Computed values

Within RPBE, the oxygen vacancy (V_O) close to the interface of arsenic-terminated In₀.₅Ga₀.₅As(001) with Al₂O₃ (5.2 Å into the amorphous Al2O3 from interface 1, the upper As-terminated (001) face of In0.5Ga0.5As against Al2O3, total charge 0, reaction: the O vacancy + H2 → 2 H on its cations) (remark: one path at one site in one model; not checked against measurements) is found to have an initial-state energy relative to the isolated neutral site and gas-phase H₂ of 0.87 eV, an ETS − E(site⁰) − E(H₂, gas) of 1.31 eV and a formation energy of the final state from the neutral site and gas-phase H₂ of -0.21 eV.

a regular Si-N bond near the interface of Si₃N₄ on Si(001) (1.8 Å into the amorphous Si3N4 from interface 1, total charge 0, reaction: among the atoms of Si-N + H2, a step that breaks H-H and forms Si-H, Si-H and N-H) was studied in HSE06 (remark: one path at one site in one model; not checked against measurements), where its initial-state energy relative to the isolated neutral site and gas-phase H₂ equals 0.27 eV and its formation energy of the final state from the neutral site and gas-phase H₂ equals 1.25 eV.

a regular Ge-Ge bond near the interface of GeO2 on Ge(001) (model 2) (0.0 Å into the Ge from interface 1, total charge 0, reaction: Ge-Ge + H2 → Ge-H + H-Ge) was studied in HISS (remark: one path at one site in one model; not checked against measurements), where its initial-state energy relative to the isolated neutral site and gas-phase H₂ equals 0.30 eV, its ETS − E(site⁰) − E(H₂, gas) equals 2.74 eV and its formation energy of the final state from the neutral site and gas-phase H₂ equals 0.82 eV.

Within HSE06, a regular Si-O bond near the interface of HfO2 on Si(001) (0.1 Å into the Si from interface 2, the lower (001) face of Si against HfO2, total charge 0, reaction: Si-O + H2 → Si-H + H-O) (remark: one path at one site in one model; not checked against measurements) is found to have an initial-state energy relative to the isolated neutral site and gas-phase H₂ of 0.27 eV and an ETS − E(site⁰) − E(H₂, gas) of 2.62 eV.

an O vacancy near the interface of amorphous HfO2 on amorphous SiO2 (model 2) (1.0 Å into the amorphous HfO2 from interface 1, total charge 0, reaction: the O vacancy + H2 → 2 H on its cations) was studied in HSE06 (remark: one path at one site in one model; the H2 is bound to the site; not checked against measurements), where its initial-state energy relative to the isolated neutral site and gas-phase H₂ equals 0.58 eV, its ETS − E(site⁰) − E(H₂, gas) equals 0.65 eV and its formation energy of the final state from the neutral site and gas-phase H₂ equals -0.69 eV.

a regular Si-O bond near the interface of SiO2 on the polar faces of Al0.25Ga0.75N (1.4 Å into the amorphous SiO2 from interface 2, the N face, (000-1), of Al0.25Ga0.75N against SiO2, total charge 0, reaction: Si-O + H2 → Si-H + H-O) was studied in RPBE (remark: one path at one site in one model; the bonds that change differ from those named; the reactants have a lower arrangement; not checked against measurements), where its initial-state energy relative to the isolated neutral site and gas-phase H₂ equals 0.26 eV.

a regular Si-O bond near the interface of SiO2 on relaxed Si0.25Ge0.75(001) (2.1 Å into the amorphous SiO2 from interface 1, total charge 0, reaction: among the atoms of Si-O + H2, a step that breaks Si-O and H-H and forms Si-H and O-H) was studied in RPBE (remark: one path at one site in one model; not checked against measurements), where its initial-state energy relative to the isolated neutral site and gas-phase H₂ equals 0.19 eV and its formation energy of the final state from the neutral site and gas-phase H₂ equals 2.01 eV.

a near-interface V_O for SiO₂ on polar 4H-SiC faces, model 3 (1.9 Å into the amorphous SiO2 from interface 1, the Si face, (0001), of 4H-SiC against SiO2, total charge 0, reaction: Si-Si + H2 → Si-H + H-Si) was studied in r2SCAN (remark: one path at one site in one model; the reactants have a lower arrangement; not checked against measurements), where its initial-state energy relative to the isolated neutral site and gas-phase H₂ equals 0.05 eV.

Within r2SCAN+rVV10, V_O defect in the interface region of a-SiO₂ on a-InGaZnO₄, interface model 2 (0.5 Å into the amorphous InGaZnO4 from interface 2, total charge 0, reaction: the O vacancy + H2 → 2 H on its cations) (remark: one path at one site in one model; not checked against measurements) is found to have an initial-state energy relative to the isolated neutral site and gas-phase H₂ of 0.24 eV, an ETS − E(site⁰) − E(H₂, gas) of 1.41 eV and a formation energy of the final state from the neutral site and gas-phase H₂ of -0.75 eV.